{"formula": "clean Si(001)-2×1, with its top layer of P", "case": "neutral N atom on Si's site, 2.36 nm² cell", "xc": "r2SCAN+rVV10", "remark": "this method missed its lab check; includes a rearrangement of the surface", "segregation energy from the ninth atomic layer to the third atomic layer (under a dimer row) (negative if favourable) [eV]": -0.95, "segregation energy from the ninth atomic layer to the fourth atomic layer (between the dimer rows) (negative if favourable) [eV]": 0.32, "segregation energy from the ninth atomic layer to the fourth atomic layer (under a dimer row) (negative if favourable) [eV]": -0.44, "segregation energy from the ninth atomic layer to the sixth atomic layer (negative if favourable) [eV]": 0.04}
{"formula": "clean Si(001)-2×1, strained by +3.0% in its plane", "case": "neutral Te atom on Si's site, 2.51 nm² cell", "xc": "r2SCAN+rVV10", "remark": "this method missed its lab check", "segregation energy from the ninth atomic layer to the third atomic layer (under a dimer row) (negative if favourable) [eV]": -0.68}